DFT results

Crystal, Symmetry, Case, Functional, Remark, Result
V2N, P-31m, "C trapped at a vacancy of N, the lowest of the inequivalent N sites, C next to 6 V, including the vacancy's formation, C taken from diamond, removed N referred to the pure element", RPBE on rescaled r2SCAN geometries, not checked against measurements, solution energy (without zero-point energy) 0.83 eV
Mo3Si (molybdenum silicide), Pm-3n, "Mn_Mo, Δμ_i ≤ 0 and vacancy E_f ≥ 0 as the only bounds on the rich limits, no limits from other compounds", optB86b-vdW on r2SCAN geometries, not checked against measurements, "solution energy (Mo-rich, Mn from bulk Mn) 0.50 eV; solution energy (Si-rich, Mn from bulk Mn) 0.09 eV"
VN (vanadium(III) nitride), P-6m2, substitutional Au impurity at the N site, optB86b-vdW on r2SCAN geometries, not checked against measurements, solution energy (against bulk Au and N2) 11.61 eV
Ni3Si (nickel silicide), Pm-3m, Ge_Si, DFT (r2SCAN), not checked against measurements, solution energy (against bulk Ge and bulk Si) 0.80 eV
an extra Ru atom in amorphous SrTiO3, -, "charge +2, Fermi level at mid-gap, mean over cells' lowest sites", DD-PBE0 on r2SCAN geometries, not checked against measurements; a learned potential made the glass, solution energy (against a free Ru atom) -4.24 eV
WSi2, I4/mmm, "Be on Si's site, rich limits set by the pure elements or spontaneous vacancies, ignoring other compounds", DFT (r2SCAN), not checked against measurements; may not be converged with the cell's size, "solution energy (W-rich, Be from bulk Be) -0.28 eV; solution energy (Si-rich, Be from bulk Be) 0.18 eV"
TaC (tantalum carbide), Fm-3m, Fe_C, RPBE on r2SCAN geometries, not checked against measurements, solution energy (against bulk Fe and diamond) 3.88 eV
amorphous TiSi2O6 network, -, "one Xe atom, deepest energy well in a single cell, centered 2.59 Å from the closest atom of the undisturbed matrix, with a closest contact of 2.99 Å between Xe and O", r2SCAN+rVV10, not checked against measurements; a learned potential made the glass; bonds of the glass change; counted from a lower form of the glass, "solution energy (from the free gas, negative if bound) 0.48 eV; zero-point correction to the solution energy 0.01 eV"
TaB2 (tantalum boride), P6/mmm, Ni_Ta, PBEsol on r2SCAN geometries, not checked against measurements, solution energy (against bulk Ni and bulk Ta) 1.36 eV
RhAl, Pm-3m, "S trapped at a vacancy of Rh, S next to 8 Al and 5 Rh, including the vacancy's formation, S taken from S2 gas, removed Rh referred to the pure element", RPBE on rescaled r2SCAN geometries, not checked against measurements, solution energy (without zero-point energy) 3.19 eV; solution energy (with zero-point energy from r2SCAN) 3.20 eV
TaN, P-6m2, "Sb on Ta's site, rich limits set by the pure elements or spontaneous vacancies, ignoring other compounds", RPBE on r2SCAN geometries, not checked against measurements, "solution energy (Ta-rich, Sb from bulk Sb) 5.52 eV; solution energy (N-rich, Sb from bulk Sb) 3.63 eV"
RuSi (ruthenium silicide), Pm-3m, Ti_i, DFT (r2SCAN), not checked against measurements; it pushes an atom of Si off its site, solution energy (against bulk Ti) 5.51 eV
single interstitial Ir atom in a-Ta2O5, -, "q = +2, midgap Fermi level, mean over the most stable site in each supercell", r2SCAN+rVV10 on r2SCAN geometries, not checked against measurements; a learned potential made the glass, solution energy (against bulk Ir) 2.17 eV; solution energy (against a free Ir atom) -5.41 eV
ZrN, Fm-3m, "interstitial He, most stable site, He next to 4 N and 4 Zr, He taken from He gas", RPBE on rescaled r2SCAN geometries, not checked against measurements, solution energy (without zero-point energy) 4.18 eV; solution energy (with zero-point energy from r2SCAN) 4.31 eV
Ti5Si3 (titanium silicide), P63/mcm, "La_Ti, lowest-energy inequivalent site, rich limits bounded by the elemental phases or spontaneous vacancy formation, competing compounds not considered", PBEsol on r2SCAN geometries, not checked against measurements, "solution energy (Ti-rich, La from bulk La) 2.30 eV; solution energy (Si-rich, La from bulk La) 0.96 eV"
Ta2N (tantalum nitride), P-31m, In_Ta, PBEsol on r2SCAN geometries, not checked against measurements, solution energy (against bulk In and bulk Ta) 3.30 eV
an extra Nb atom in amorphous Ru50Ti50, -, "relaxed from the largest voids, mean over sites", DFT (r2SCAN), not checked against measurements; a learned potential made the glass, solution energy (against bulk Nb) 0.32 eV; solution energy at the easiest hop's saddle (against bulk Nb) 1.63 eV
Ni2Si, Pnma, "V on Si's site, rich limits set by the pure elements or spontaneous vacancies, ignoring other compounds", optB86b-vdW on r2SCAN geometries, not checked against measurements, "solution energy (Ni-rich, V from bulk V) -0.15 eV; solution energy (Si-rich, V from bulk V) 1.46 eV"
extra Mn atom in amorphous fluorosilicate glass (SiOF) with 7% F, -, "q = +2, midgap Fermi level, mean over the most stable site in each supercell", DFT (r2SCAN), not checked against measurements; the glass is a bond-switching model, solution energy (against bulk Mn) 2.08 eV; solution energy (against a free Mn atom) -1.14 eV